Calculated properties

With r2SCAN+rVV10, we obtain for Pt₂SnSe₆ (C2/m) (ε_[010] = +1%, uniaxial) a calculated smallest direct gap of 1.145 eV.
Calculations on carbon diselenide (P4₂/mnm) with HSE06+D3 (remark: doubtful: it relaxed to a cell whose proportions differ from the given one's by over 8%) yield a calculated smallest direct gap of 3.262 eV and a hole mass (harmonic mean over directions) of 0.937 m_e.